Simulation summary

Compound, Space group, Functional, Result
CuCoFeF6, P42nm, r²SCAN+U, "u_rms,⊥c(Fe, 298 K) 0.090 angstrom"
CuGaI3Br, P1, r²SCAN+rVV10, "u_rms(Cu) along a at 298 K 0.172 angstrom; root mean square displacement (RMSD) of Cu along the crystallographic b axis at 298 K 0.175 angstrom; root mean square atomic displacement (Cu, ∥ c, 298 K) 0.167 angstrom; u_rms(Ga) along a at 298 K 0.140 angstrom; root mean square displacement (RMSD) of Ga along the crystallographic b axis at 298 K 0.143 angstrom; root mean square atomic displacement (Ga, ∥ c, 298 K) 0.132 angstrom"
yttrium chromate(V), I4122, r²SCAN+U, "root mean square atomic displacement (Y, ∥ c, 298 K) 0.063 angstrom; u_rms,⊥c(Y, 298 K) 0.073 angstrom; root mean square atomic displacement (Cr, ∥ c, 298 K) 0.057 angstrom; u_rms,⊥c(Cr, 298 K) 0.071 angstrom; root mean square atomic displacement (O, ∥ c, 298 K) 0.084 angstrom; u_rms,⊥c(O, 298 K) 0.101 angstrom"
BaPtRuO6, P312, r²SCAN, "root mean square atomic displacement (Ba, ∥ c, 298 K) 0.085 angstrom; u_rms,⊥c(Ba, 298 K) 0.108 angstrom; root mean square atomic displacement (Pt, ∥ c, 298 K) 0.086 angstrom; u_rms,⊥c(Pt, 298 K) 0.069 angstrom; root mean square atomic displacement (Ru, ∥ c, 298 K) 0.089 angstrom; u_rms,⊥c(Ru, 298 K) 0.071 angstrom"
ZnIn2Se2S2, C2, r²SCAN+rVV10, "u_rms(Se) along a at 298 K 0.109 angstrom; root mean square displacement (RMSD) of Se along the crystallographic b axis at 298 K 0.113 angstrom; root mean square atomic displacement (Se, ∥ c, 298 K) 0.111 angstrom; u_rms(S) along a at 298 K 0.105 angstrom; root mean square displacement (RMSD) of S along the crystallographic b axis at 298 K 0.111 angstrom; root mean square atomic displacement (S, ∥ c, 298 K) 0.111 angstrom"
SrBi2O3(TeO3), R3, r²SCAN, "root mean square atomic displacement (O, ∥ c, 298 K) 0.158 angstrom; u_rms,⊥c(O, 298 K) 0.141 angstrom"
SrAg2SnSe2S2, C2, r²SCAN+rVV10, "u_rms(Ag) along a at 298 K 0.175 angstrom; root mean square displacement (RMSD) of Ag along the crystallographic b axis at 298 K 0.135 angstrom; root mean square atomic displacement (Ag, ∥ c, 298 K) 0.165 angstrom; u_rms(Sr) along a at 298 K 0.123 angstrom; root mean square displacement (RMSD) of Sr along the crystallographic b axis at 298 K 0.155 angstrom; root mean square atomic displacement (Sr, ∥ c, 298 K) 0.148 angstrom"
LaV3O9, C2221, r²SCAN, "u_rms(La) along a at 298 K 0.084 angstrom; root mean square displacement (RMSD) of La along the crystallographic b axis at 298 K 0.094 angstrom; root mean square atomic displacement (La, ∥ c, 298 K) 0.101 angstrom; u_rms(V) along a at 298 K 0.100 angstrom; root mean square displacement (RMSD) of V along the crystallographic b axis at 298 K 0.118 angstrom; root mean square atomic displacement (V, ∥ c, 298 K) 0.119 angstrom"
SiSeS, Ima2, r²SCAN+rVV10, "u_rms(Si) along a at 298 K 0.100 angstrom; root mean square displacement (RMSD) of Si along the crystallographic b axis at 298 K 0.143 angstrom; root mean square atomic displacement (Si, ∥ c, 298 K) 0.142 angstrom; u_rms(Se) along a at 298 K 0.124 angstrom; root mean square displacement (RMSD) of Se along the crystallographic b axis at 298 K 0.163 angstrom; root mean square atomic displacement (Se, ∥ c, 298 K) 0.166 angstrom"
Ag2SnTe3, Cmc21, r²SCAN+rVV10, "u_rms(Te) along a at 298 K 0.153 angstrom; root mean square displacement (RMSD) of Te along the crystallographic b axis at 298 K 0.154 angstrom; root mean square atomic displacement (Te, ∥ c, 298 K) 0.153 angstrom"
Pb3TiO5, P21, r²SCAN, "u_rms(Pb) along a at 298 K 0.112 angstrom; root mean square displacement (RMSD) of Pb along the crystallographic b axis at 298 K 0.108 angstrom; root mean square atomic displacement (Pb, ∥ c, 298 K) 0.119 angstrom; u_rms(Ti) along a at 298 K 0.088 angstrom; root mean square displacement (RMSD) of Ti along the crystallographic b axis at 298 K 0.103 angstrom; root mean square atomic displacement (Ti, ∥ c, 298 K) 0.086 angstrom"
orthorhombic basic lanthanum carbonate, P212121, r²SCAN, "u_rms(C) along a at 298 K 0.074 angstrom; root mean square displacement (RMSD) of C along the crystallographic b axis at 298 K 0.090 angstrom; root mean square atomic displacement (C, ∥ c, 298 K) 0.092 angstrom; u_rms(O) along a at 298 K 0.105 angstrom; root mean square displacement (RMSD) of O along the crystallographic b axis at 298 K 0.114 angstrom; root mean square atomic displacement (O, ∥ c, 298 K) 0.107 angstrom"
AgMgInSe3, Cm, r²SCAN+rVV10, "u_rms(In) along a at 298 K 0.133 angstrom; root mean square displacement (RMSD) of In along the crystallographic b axis at 298 K 0.127 angstrom; root mean square atomic displacement (In, ∥ c, 298 K) 0.134 angstrom; u_rms(Se) along a at 298 K 0.134 angstrom; root mean square displacement (RMSD) of Se along the crystallographic b axis at 298 K 0.145 angstrom; root mean square atomic displacement (Se, ∥ c, 298 K) 0.132 angstrom"
In2Ga3As3S3, Pmm2, r²SCAN+rVV10, "u_rms(In) along a at 298 K 0.115 angstrom; root mean square displacement (RMSD) of In along the crystallographic b axis at 298 K 0.103 angstrom; root mean square atomic displacement (In, ∥ c, 298 K) 0.125 angstrom; u_rms(Ga) along a at 298 K 0.100 angstrom; root mean square displacement (RMSD) of Ga along the crystallographic b axis at 298 K 0.105 angstrom; root mean square atomic displacement (Ga, ∥ c, 298 K) 0.102 angstrom"
Al5As3Se3, Pmm2, r²SCAN, "u_rms(Se) along a at 298 K 0.114 angstrom; root mean square displacement (RMSD) of Se along the crystallographic b axis at 298 K 0.097 angstrom; root mean square atomic displacement (Se, ∥ c, 298 K) 0.101 angstrom"
BaAg2SiSe2S2, C2, r²SCAN+rVV10, "u_rms(S) along a at 298 K 0.099 angstrom; root mean square displacement (RMSD) of S along the crystallographic b axis at 298 K 0.121 angstrom; root mean square atomic displacement (S, ∥ c, 298 K) 0.108 angstrom"
Cd3Se2S, Cc, r²SCAN+rVV10, "u_rms(S) along a at 298 K 0.125 angstrom; root mean square displacement (RMSD) of S along the crystallographic b axis at 298 K 0.123 angstrom; root mean square atomic displacement (S, ∥ c, 298 K) 0.124 angstrom"
HgZnTe2, R3m, r²SCAN+rVV10, "root mean square atomic displacement (Hg, ∥ c, 298 K) 0.194 angstrom; u_rms,⊥c(Hg, 298 K) 0.207 angstrom; root mean square atomic displacement (Zn, ∥ c, 298 K) 0.151 angstrom; u_rms,⊥c(Zn, 298 K) 0.143 angstrom; root mean square atomic displacement (Te, ∥ c, 298 K) 0.141 angstrom; u_rms,⊥c(Te, 298 K) 0.146 angstrom"
LiBaAgGeS4, I-4, r²SCAN, "root mean square atomic displacement (Ge, ∥ c, 298 K) 0.099 angstrom; u_rms,⊥c(Ge, 298 K) 0.091 angstrom; root mean square atomic displacement (S, ∥ c, 298 K) 0.117 angstrom; u_rms,⊥c(S, 298 K) 0.104 angstrom"
Cu2MnSnSe2S2, C2, r²SCAN, "u_rms(Sn) along a at 298 K 0.098 angstrom; root mean square displacement (RMSD) of Sn along the crystallographic b axis at 298 K 0.101 angstrom; root mean square atomic displacement (Sn, ∥ c, 298 K) 0.101 angstrom; u_rms(Se) along a at 298 K 0.106 angstrom; root mean square displacement (RMSD) of Se along the crystallographic b axis at 298 K 0.107 angstrom; root mean square atomic displacement (Se, ∥ c, 298 K) 0.106 angstrom"
Hg2CdTe3, Cc, r²SCAN+rVV10, "u_rms(Hg) along a at 298 K 0.206 angstrom; root mean square displacement (RMSD) of Hg along the crystallographic b axis at 298 K 0.206 angstrom; root mean square atomic displacement (Hg, ∥ c, 298 K) 0.208 angstrom; u_rms(Cd) along a at 298 K 0.171 angstrom; root mean square displacement (RMSD) of Cd along the crystallographic b axis at 298 K 0.168 angstrom; root mean square atomic displacement (Cd, ∥ c, 298 K) 0.171 angstrom"
BaAg2SiSeS3, P1, r²SCAN, "u_rms(Ag) along a at 298 K 0.176 angstrom; root mean square displacement (RMSD) of Ag along the crystallographic b axis at 298 K 0.178 angstrom; root mean square atomic displacement (Ag, ∥ c, 298 K) 0.190 angstrom; u_rms(Ba) along a at 298 K 0.119 angstrom; root mean square displacement (RMSD) of Ba along the crystallographic b axis at 298 K 0.119 angstrom; root mean square atomic displacement (Ba, ∥ c, 298 K) 0.111 angstrom"
BaCoTeO6, C2, r²SCAN+U, "u_rms(Te) along a at 298 K 0.061 angstrom; root mean square displacement (RMSD) of Te along the crystallographic b axis at 298 K 0.061 angstrom; root mean square atomic displacement (Te, ∥ c, 298 K) 0.075 angstrom; u_rms(O) along a at 298 K 0.088 angstrom; root mean square displacement (RMSD) of O along the crystallographic b axis at 298 K 0.089 angstrom; root mean square atomic displacement (O, ∥ c, 298 K) 0.094 angstrom"
magnesium tellurite molybdate, P21212, r²SCAN+rVV10, "u_rms(Te) along a at 298 K 0.072 angstrom; root mean square displacement (RMSD) of Te along the crystallographic b axis at 298 K 0.071 angstrom; root mean square atomic displacement (Te, ∥ c, 298 K) 0.075 angstrom; u_rms(O) along a at 298 K 0.100 angstrom; root mean square displacement (RMSD) of O along the crystallographic b axis at 298 K 0.099 angstrom; root mean square atomic displacement (O, ∥ c, 298 K) 0.107 angstrom"
CdIn4P4S, R3m, r²SCAN+rVV10, "root mean square atomic displacement (S, ∥ c, 298 K) 0.103 angstrom; u_rms,⊥c(S, 298 K) 0.115 angstrom"
LaRhSbO6, P312, r²SCAN, "root mean square atomic displacement (O, ∥ c, 298 K) 0.091 angstrom; u_rms,⊥c(O, 298 K) 0.086 angstrom"
CdSiAsP, I212121, r²SCAN, "u_rms(As) along a at 298 K 0.088 angstrom; root mean square displacement (RMSD) of As along the crystallographic b axis at 298 K 0.089 angstrom; root mean square atomic displacement (As, ∥ c, 298 K) 0.093 angstrom; u_rms(P) along a at 298 K 0.088 angstrom; root mean square displacement (RMSD) of P along the crystallographic b axis at 298 K 0.087 angstrom; root mean square atomic displacement (P, ∥ c, 298 K) 0.094 angstrom"
CaBi2MnO6, R3, r²SCAN+U, "root mean square atomic displacement (O, ∥ c, 298 K) 0.096 angstrom; u_rms,⊥c(O, 298 K) 0.098 angstrom"
SrAg2F8, I422, r²SCAN, "root mean square atomic displacement (Ag, ∥ c, 298 K) 0.144 angstrom; u_rms,⊥c(Ag, 298 K) 0.112 angstrom; root mean square atomic displacement (Sr, ∥ c, 298 K) 0.106 angstrom; u_rms,⊥c(Sr, 298 K) 0.126 angstrom; root mean square atomic displacement (F, ∥ c, 298 K) 0.196 angstrom; u_rms,⊥c(F, 298 K) 0.164 angstrom"
Ga3AsSe3, Cm, r²SCAN+rVV10, "u_rms(Ga) along a at 298 K 0.102 angstrom; root mean square displacement (RMSD) of Ga along the crystallographic b axis at 298 K 0.102 angstrom; root mean square atomic displacement (Ga, ∥ c, 298 K) 0.103 angstrom; u_rms(As) along a at 298 K 0.090 angstrom; root mean square displacement (RMSD) of As along the crystallographic b axis at 298 K 0.095 angstrom; root mean square atomic displacement (As, ∥ c, 298 K) 0.093 angstrom"
Cu2HgSnTe2Se2, C2, r²SCAN+rVV10, "u_rms(Se) along a at 298 K 0.110 angstrom; root mean square displacement (RMSD) of Se along the crystallographic b axis at 298 K 0.117 angstrom; root mean square atomic displacement (Se, ∥ c, 298 K) 0.116 angstrom"
serrabrancaite (MnPO4·H2O), -, r²SCAN+U, "u_rms(P) along a at 298 K 0.065 angstrom; root mean square displacement (RMSD) of P along the crystallographic b axis at 298 K 0.067 angstrom; root mean square atomic displacement (P, ∥ c, 298 K) 0.070 angstrom; u_rms(O) along a at 298 K 0.085 angstrom; root mean square displacement (RMSD) of O along the crystallographic b axis at 298 K 0.095 angstrom; root mean square atomic displacement (O, ∥ c, 298 K) 0.098 angstrom"